DFT results

mBEEF predicts that Ta10Ge7 (space group P-31m, trigonal) has a DOS near E_F (about ±0.4 eV) of 0.457 states/eV per atom.